Simulation summary

decomposition of chemisorbed or physisorbed HN(CH3)2 to surface-bound N(CH3)2 and H on Hf/N-terminated HfN(100) by harmonic transition-state theory on RPBE//rev-vdW-DF2 (remark: the program warned about an electronic state) → log10 of the forward rate constant in s⁻¹ (200 °C) 4.3, log10 of the forward rate constant in s⁻¹ (300 °C) 5.9, log10 of the forward rate constant in s⁻¹ (400 °C) 7.0, log10 of the backward rate constant in s⁻¹ (300 °C, per site at unit coverages) -3.1, log10 of the reaction probability per collision from the gas (300 °C) -8.4
wurtzite ZnO alloyed with Mg at 75% of the cation sites, stress-free, Mg36Zn12O48 SQS supercell, one configuration by DFT (r2SCAN) (remark: not checked against measurements) → electromechanical coupling kt² 21.5 %
conversion of surface-bound cyclo[C(CHCH3)CHCHCHCHCH] to cyclo[C(CHCH2)CHCHCHCHCH] by O adatoms, with OH* as co-product, on Mo(111) by rev-vdW-DF2 (remark: this method missed its lab check) → activation barrier from the separately adsorbed reactants 0.79 eV
reaction TiI4* + Al* → TiI3* + AlI* on Al-terminated γ-TiAl(110) by rev-vdW-DF2 (remark: this method puts whole depositions too far uphill; an adsorbed state has a lower form, perhaps behind a barrier) → reaction energy (each species adsorbed separately) -2.21 eV
anatase TiO2 [I41/amd], Al on Ti's site next to a vacancy of O, charge +2, spin 1/2, about C1 symmetry, nucleus: O with 3 Ti at 1.90 to 2.03 Å, 2.7 Å from the atom with the most spin by hybrid DFT (HSE06) (remark: the defect's images may have set the spin's place) → principal ¹⁷O hyperfine value (smallest in size) -1.99 MHz, principal ¹⁷O hyperfine value (middle in size) -2.11 MHz, principal ¹⁷O hyperfine value (largest in size) -24.4 MHz, core-polarization part of the isotropic ¹⁷O hyperfine coupling 6.28 MHz
surface reaction MoONCl(ads) → MoON(ads) + Cl(ads) on the Mo/N-terminated (001) plane of β-Mo2N by harmonic transition-state theory on r²SCAN+rVV10//rev-vdW-DF2 (remark: the same calculation in rev-vdW-DF2 missed its lab check on barriers) → log10 of the forward rate constant in s⁻¹ (200 °C) 6.3, log10 of the forward rate constant in s⁻¹ (300 °C) 7.4, log10 of the forward rate constant in s⁻¹ (400 °C) 8.2, log10 of the backward rate constant in s⁻¹ (300 °C, per site at unit coverages) 10.5
(2×1)-reconstructed Si(100) surface with one Si–OH and one Si–H per dimer, all Si–OH on the same side of the row, surface Si atom (bonded to O and 2 Si, and to O of the adsorbate; 1.4 Å below the adsorbate-free surface's top heavy atom) beside reacted butanal (inserted into a surface Si-Si bond), adsorption density 0.85 nm⁻² by HSE06 ΔSCF on r²SCAN+rVV10 geometries (remark: other products may be lower) → core-level Si 2p3/2 binding energy (from the vacuum level of the adsorbate-free surface, calibrated to one measured line) 105.28 eV, core-level Si 2p3/2 binding-energy shift (relative to the substrate's own line) 1.59 eV
H-adatom-decorated W_Mo in isolated 1L 2H-MoS2 by rev-vdW-DF2 (remark: such values missed their lab check) → transition level above valence band (+1/0) 0.95 eV, transition level below conduction band (+1/0) 0.78 eV, transition level relative to the vacuum level (+1/0) -5.21 eV, transition level above valence band (0/-1) 1.65 eV, transition level below conduction band (0/-1) 0.08 eV, transition level relative to the vacuum level (0/-1) -4.51 eV
the gas-phase reaction GeCl2(NMe2)2 → GeCl2(NMe2) + NMe2 by a collision-limit estimate on CCSD(T)//PBE0-D3(BJ) (remark: not checked against measurements) → log10 of an upper bound on the high-pressure rate constant in s⁻¹ (200 °C) -13.8, log10 of an upper bound on the high-pressure rate constant in s⁻¹ (300 °C) -7.8, log10 of an upper bound on the high-pressure rate constant in s⁻¹ (400 °C) -3.6
gaseous (CH2SiH2)3, name: 1,3,5-trisilacyclohexane by ωB97M-V//ωB97X-D3(BJ) → C 2p share of the orbital emptied by vertical ionization 46 %, H 1s share of the orbital emptied by vertical ionization 29 %, Si 3p share of the orbital emptied by vertical ionization 23 %, root-mean-square radius of the orbital emptied by vertical ionization 2.4 Å
otherwise bare Si0.75Ge0.25(001)-2×1 surface, biaxially strained by −1.0% to match the in-plane lattice of Si, reaction H* + H* → H2(g) (recombinative desorption) at neighbouring atoms of two dimers in one row (Ge-H and Ge-H), 2.36 nm² surface cell by rev-vdW-DF2//r²SCAN+rVV10 (remark: not checked against measurements; one random arrangement of the alloy) → reaction energy (to the separated products) 0.68 eV, reaction energy (to the adsorbed products, before desorption) 0.61 eV, desorption energy of the gaseous product 0.06 eV
Si3H8 adsorbed on RhSi(011) (MnP type, b < a < c setting) with Si termination by detailed balance with unit sticking on rev-vdW-DF2 (remark: this method missed its lab check on binding energies; some starts fell apart, so it may be short-lived) → log10 of the desorption rate constant in s⁻¹ (200 °C) 7.1, log10 of the desorption rate constant in s⁻¹ (300 °C) 9.2, log10 of the desorption rate constant in s⁻¹ (400 °C) 10.7
wurtzite GaN with Sr on 8.33% of the cation sites and Ti on 8.33% of the cation sites, stress-free, one quasi-random Ga40Sr4Ti4N48 cell, single domain by DFT (r2SCAN) (remark: not checked against measurements) → piezoelectric constant e33 0.78 C/m², piezoelectric constant e31 -0.30 C/m², piezoelectric constant e15 -0.29 C/m², piezoelectric constant e31,f of a clamped film -0.56 C/m²
Ni(CH2CHCH2)2* → Ni(CH2CHCH2)(CH2CHCH)* + H* on Ni(111) by RPBE//rev-vdW-DF2 (remark: this method puts whole depositions too far uphill) → reaction energy (each species adsorbed separately) -0.61 eV
boundary in a bicrystal of MnP-type NiSi twinned on (101) by DFT (r2SCAN) (remark: a lower structure may exist) → shortest Ni-Ni distance 2.54 Å, shortest Ni-Si distance 2.23 Å, shortest Si-Si distance 2.62 Å
a-InGaZnO (In:Ga:Zn = 2:2:1), O atom (neighbours Ga at 1.86 Å (which has 4 O), Ga at 1.87 Å (4 O), In at 2.17 Å (6 O)), defect-free, melt-quenched sample 8 by HSE06 ΔSCF on r²SCAN geometries (remark: not checked against measurements; a learned potential made the glass) → core-level O 1s binding-energy shift (relative to its element's mean in the defect-free film) 0.71 eV
WSF3 + F channel of gas-phase WSF4 dissociation by r²SCAN-D4//ωB97X-D3(BJ) (remark: not checked against measurements) → bond dissociation energy at 0 K 5.61 eV
gas-phase protolysis IrCp(CO)2 + HI → IrI(CO)2 + CpH by transition-state theory with Eckart tunneling on r²SCAN-D4//ωB97X-D3(BJ) (remark: the same calculation in ωB97M-V missed its lab check on rates) → log10 of the rate constant in cm³ molecule⁻¹ s⁻¹ (100 °C, high-pressure limit) -25.7, log10 of the rate constant in cm³ molecule⁻¹ s⁻¹ (200 °C, high-pressure limit) -23.2, log10 of the rate constant in cm³ molecule⁻¹ s⁻¹ (300 °C, high-pressure limit) -21.5, log10 of the rate constant in cm³ molecule⁻¹ s⁻¹ (400 °C, high-pressure limit) -20.3
a-SiO2 functionalized with OH at 4.1 groups/nm², C atom (in C12H34N4Zr; bonded to 3 H and C; 1.3 Å above the adsorbate-free surface's top heavy atom; one of 3 alike) of reacted Zr(NEtMe)4 (turned into C12H34N4Zr (with H2 from the slab, on O)), adsorption density 0.69 nm⁻² by r²SCAN ΔSCF on r²SCAN+rVV10 geometries (remark: its lab check passed, but had no case like this; one small patch, and a learned potential made the glass; the surface is metastable, as it has a lower form; other products may be lower) → core-level C 1s binding energy (from the vacuum level of the adsorbate-free surface, calibrated to one measured line) 290.63 eV
monoclinic Ga2O3, missing Ga atom, Ga site, CN = 4 (O), d_avg = 1.84 Å, M = 3 μB (q = +2), 2 μB (q = +1) by hybrid DFT (HSE06) (remark: the same atoms are lower as another defect; the spin is unsure; from an extrapolated curve; such barriers missed their lab check, and real ones can be far lower) → classical capture barrier from the configuration-coordinate curves (electron capture at charge +2) 0.82 eV, Marcus capture barrier (electron capture at charge +2) 1.28 eV
wurtzite-type Al0.67Sc0.33N substituted with calcium on 12.5% of the cation sites and compensating nitrogen vacancies on 4.17% of the nitrogen sites, stress-free, Al26Sc16Ca6N46 SQS supercell, one configuration by hybrid DFT (HSE06) → static permittivity perpendicular to c (at fixed strain) 10.02, static permittivity along c (at fixed strain) 16.03
monoclinic HfO2, Er substitutional on Hf, under the most favourable growth conditions for the dopant, Δμ_Er = -8.1 eV and Δμ_Hf = -9.21 eV relative to the elemental phases by r²SCAN with HSE06 band edges + a polaron self-interaction correction (remark: the guest's 4f shell is frozen; not checked against measurements) → formation energy with Fermi level at valence band top (charge 0) 1.87 eV
F on O's site in amorphous Ga-Zn oxide (Ga:Zn = 5:1), at an O site originally bonded to Ga at 1.84 Å, Ga at 1.92 Å, Ga at 1.96 Å, Fermi level at the conduction band minimum, against ½F2 and ½O2 by hybrid DFT (HSE06) (remark: a learned potential made the glass; not checked against measurements; one site in one model) → formation energy (charge +1) 0.12 eV, formation energy (charge -1) 0.99 eV
ZnO, Pd substitutional on Zn, μ_tot(q = +2) = 2 μB, μ_tot(q = +1) = 3 μB by HISS (remark: a lower electronic state was found; one vibration describes it poorly; such values missed their lab check) → effective phonon energy (charge +2, along the +2/+1 configuration coordinate) 44 meV, Huang Rhys factor (charge +1, from the geometry of charge +2) 43, effective phonon energy (charge +1, along the +2/+1 configuration coordinate) 39 meV, emission width at 0 K (electron capture at charge +2) 0.45 eV